| Compound | Symmetry | Case | Functional | Electron affinity [eV] | experiment |
|---|---|---|---|---|---|
| (010) Hg2Zn3SeTe4 surface | Imm2 | slab thickness = 8.7 Å | PBE+D3 | 3.69 | - |
| CdZnS2 | P3m1 | (11-20) surface, 5.9 Å film | rev-vdW-DF2 | 4.15 | - |
| (100) MgCd2S3 surface | Pmn21 | slab thickness = 6.1 Å | WC | 3.64 | - |
| Nb2O5 | P21/m | sheet, 2 layers | optB88-vdW | 6.99 | Nb2O5 (phase not stated): electron affinity 4.33 eV |
| (10-10) wurtzite MgTe surface | - | slab thickness = 15.8 Å | PBE+D3 | 3.37 | - |
| (001) rock-salt AgCl surface | Fm-3m | slab thickness = 10.9 Å | PBE0@PBE | 3.64 | AgCl (Fm-3m): electron affinity 3 eV |
| MgZn2Te3 | - | film, in (100) orientation,, approximately 11 Å thick, {110} in cubic notation, with selenium replacing the outermost tellurium | r2SCAN+D3(BJ) | 3.58 | - |
| zinc-blende HgSe | F-43m | (110) surface, 4.3 Å film | hybrid DFT (HSE06) | 3.97 | - |